{"formula": "rhombohedral InGaS2", "sg": "R3m, No. 160", "xc": "PBE+D3(BJ)", "theoretical smallest direct gap [eV]": 0.955}
{"formula": "orthorhombic InGa2PAs2", "sg": "Imm2, No. 44", "case": "biaxially strained by -2% in the (001) plane", "xc": "PBEsol", "lattice constant a [Å]": 3.956, "lattice constant b [Å]": 3.972, "lattice constant c [Å]": 17.58, "density [g/cm³]": 5.229, "mean distance to the nearest neighbour [Å]": 2.430, "shortest distance from Ga to its first shell of neighbours [Å]": 2.374}
{"formula": "trigonal SbTaAs2I2", "sg": "P3m1, No. 156", "case": "under 4 GPa", "xc": "PBE", "density of states within about 0.2 eV of the Fermi level [states/eV per atom]": 0.720}
{"formula": "orthorhombic Mg2PtO4", "sg": "Imma, No. 74", "case": "-0.75% axial strain in the [001] direction", "xc": "PET-MAD-S 1.6 (machine-learned potential)", "energy relative to the unstrained cell [meV/atom]": 0.191, "uniaxial stress, positive in tension [GPa]": -0.711}